Computed values

Calculations on a C atom (in C6H15O3Si; bonded to 2 H, O and C; one of 3 alike) of reacted Si(OEt)4 (split into C6H15O3Si (on O) and C2H5O (on Si)) on dehydrated amorphous SiO2 with strained, exposed Si sites and 1.4 free OH/nm² (surface coverage 0.69 nm⁻²) with r²SCAN ΔSCF on r²SCAN+rVV10 geometries (remark: not checked against measurements; one small patch, and a learned potential made the glass; the surface is metastable, as it has a lower form; other products may be lower) yield a core-level C 1s binding-energy shift (relative to C bonded to 2 H, O and C in gaseous Si(OEt)4) of 0.34 eV, an initial-state part of the C 1s shift (relative to C bonded to 2 H, O and C in gaseous Si(OEt)4) of 0.97 eV and a final-state (screening) part of the C 1s shift (relative to C bonded to 2 H, O and C in gaseous Si(OEt)4) of -0.63 eV.
With r²SCAN ΔSCF on r²SCAN+rVV10 geometries, we obtain for a C atom (bonded to H and 2 C) of intact adsorbed HfCp2Me2 on bare Mo(110) slab (surface coverage 0.89 nm⁻²) (remark: not checked against measurements; partly dissociated, with a bond stretched by over 18%; at best metastable, as a reacted form is lower) a core-level C 1s binding-energy shift (relative to C bonded to H, 2 C and Hf in gaseous HfCp2Me2, after adding the adsorbate-free surface's work function) of -1.30 eV, an initial-state part of the C 1s shift (relative to C bonded to H, 2 C and Hf in gaseous HfCp2Me2, after adding the adsorbate-free surface's work function) of 1.41 eV and a final-state (screening) part of the C 1s shift (relative to C bonded to H, 2 C and Hf in gaseous HfCp2Me2, after adding the adsorbate-free surface's work function) of -2.71 eV.
With r²SCAN ΔSCF on r²SCAN+rVV10 geometries, we obtain for a C atom (in C5H13O2Si; bonded to 3 H and C) of the adsorbed product of the step O-H* + Si(nPr)(OMe)3 → O-Si(nPr)(OMe)2* + MeOH on hydroxylated monoclinic HfO2(-111) surface (2.3 terminal OH/nm², 2.3 bridging OH/nm²) (surface coverage 0.76 nm⁻²) (remark: not checked against measurements; the product may have lower forms) a core-level C 1s binding-energy shift (relative to C bonded to 3 H and C in gaseous Si(nPr)(OMe)3) of -0.51 eV, an initial-state part of the C 1s shift (relative to C bonded to 3 H and C in gaseous Si(nPr)(OMe)3) of 0.21 eV and a final-state (screening) part of the C 1s shift (relative to C bonded to 3 H and C in gaseous Si(nPr)(OMe)3) of -0.72 eV.
With PBEsol ΔSCF on r²SCAN+rVV10 geometries, we obtain for a C atom (in C8H10O2Ru; bonded to 3 C and Ru; one of 2 alike) of the adsorbed product of the step Ru(dmbd)(CO)3 → Ru(dmbd)(CO)2* + CO* (dmbd = 2,3-dimethylbutadiene) on bare Ru(0001) slab (surface coverage 0.99 nm⁻²) (remark: not checked against measurements; the product may have lower forms; a charge-transfer final state, so the main line may lie higher) a core-level C 1s binding-energy shift (relative to C bonded to 3 C and Ru in gaseous Ru(dmbd)(CO)3, after adding the adsorbate-free surface's work function) of -1.27 eV.
Calculations on a C atom (in C5H5; bonded to H and 2 C, and to Al of the surface) of reacted ZrCp(NMe2)3 (split into C6H18N3Zr (on Al and O) and C5H5 (on Al)) on clean (0001)-oriented α-Al2O3 surface (surface coverage 0.73 nm⁻²) with HSE06 ΔSCF on r²SCAN+rVV10 geometries (remark: not checked against measurements; other products may be lower) yield a core-level C 1s binding-energy shift (relative to C bonded to H, 2 C and Zr in gaseous ZrCp(NMe2)3) of -1.71 eV.
Calculations on a C atom (bonded to 3 H and C) of intact adsorbed HNEtMe on clean Si(100)-p(2×2) with buckled dimers (surface coverage 0.85 nm⁻²) with HSE06 ΔSCF on r²SCAN+rVV10 geometries (remark: not checked against measurements) yield a core-level C 1s binding-energy shift (relative to C bonded to 3 H and C in gaseous HNEtMe) of 0.01 eV.
With PBEsol ΔSCF on r²SCAN+rVV10 geometries, we obtain for a C atom (bonded to 3 F and C) of intact adsorbed CF3COOH on bare Cu(111) slab (surface coverage 1.14 nm⁻²) (remark: not checked against measurements; a charge-transfer final state, so the main line may lie higher) a chemical shift of the carbon 1s binding energy relative to C with 3 F and one C as neighbours in CF3COOH vapour after adding the work function of the surface without adsorbate of -1.86 eV.
Calculations on a C atom (bonded to 3 H and Al) of intact adsorbed AlMe2(OiPr) on bare RuAl(110) surface (surface coverage 1.00 nm⁻²) with PBEsol ΔSCF on r²SCAN+rVV10 geometries (remark: not checked against measurements; at best metastable, as a reacted form is lower) yield a C 1s core-level shift vs. C bonded to 3 H and Al in gaseous AlMe2(OiPr) (adsorbate-free surface work function added) of -1.30 eV.